Calculated properties

According to an optimally tuned hybrid (PBE-based, with a spin-orbit correction), příbramite (CuSbSe2) in Pnma has a calculated Eg^dir − Eg (optimally tuned hybrid) of 0.08 eV.